Simulation summary

beta-NaFeO2-type magnesium silicon nitride, gap: HSE06
functional: the Bethe-Salpeter equation (on r²SCAN's bands)
BSE binding energy of the lowest singlet exciton: 0.366 eV
energy of the first bright exciton relative to the lowest singlet exciton: 130 meV
E(first non-dark singlet) − E(S1): 130 meV

Be₂CdS₃ in Fdd2, gap: G0W0
functional: the Bethe-Salpeter equation (on r²SCAN's bands)
BSE binding energy of the lowest singlet exciton: 0.183 eV
E(first non-dark singlet) − E(S1): 183 meV
ΔEST: 5.6 meV